When the complex formed by a substitutional S dopant and a substitutional Ge dopant in c-Si (charge +1, spin 1/2, about C3v symmetry, nucleus: Si with 4 Si at 2.35 to 2.36 Å, 7.97 Å from the atom with the most spin, mean of 3 alike) is calculated with r2SCAN on HSE06 geometries (remark: the isotropic part lacks core polarization), the isotropic ²⁹Si hyperfine coupling a is -11.8 MHz and the axial ²⁹Si hyperfine coupling b (A∥ = a + 2b) is -0.55 MHz.
When S on C's site next to interstitial O in 4H-SiC (P63mc) (4H polytype, charge +1, spin 1/2, on the quasi-cubic site of C, about C1 symmetry, nucleus: Si with 4 C at 1.81 to 1.89 Å, 1.81 Å from the atom with the most spin) is calculated with DD-PBE0 on HSE06 geometries (remark: this charge is never the stable one; the isotropic part lacks core polarization), the isotropic ²⁹Si hyperfine coupling a is 27.4 MHz and the axial ²⁹Si hyperfine coupling b (A∥ = a + 2b) is -1.16 MHz.